DFT results

adsorbate-free Ir(111) surface, ordered monolayer of the thiol C11H24S (R-SH → RS* + ½ H2, R = undecyl), 2-molecule cell, 4.49 molecules/nm² | optB88-vdW on rev-vdW-DF2 geometries (remark: not checked against measurements; noisy by about 0.05 eV) | work function of the uncoated surface 5.77 eV
adsorbate-free Au(111) surface, ordered monolayer of the amine C12H27N (R-NH2 → RNH2*, R = dodecyl), 1-molecule cell, 4.58 molecules/nm² | optB88-vdW on rev-vdW-DF2 geometries (remark: not checked against measurements; noisy by about 0.05 eV; without the herringbone reconstruction) | work function of the uncoated surface 5.46 eV
adsorbate-free Al(111) surface, ordered monolayer of the phosphonic acid C11H26NO3P (R-PO(OH)2 → RPO3H* + ½ H2, R = 11-aminoundecyl), 2-molecule cell, 4.15 molecules/nm² | r2SCAN+rVV10 on rev-vdW-DF2 geometries (remark: not checked against measurements) | work function of the uncoated surface 4.15 eV